Simulation summary

* rhombohedral MgNiO2 in R-3m, under biaxial strain of +1.2% in the (0001) plane: rigid-ion Morse (force field) energy relative to the unstrained cell 2.981 meV/atom, mean in-plane stress, positive in tension 4.171 GPa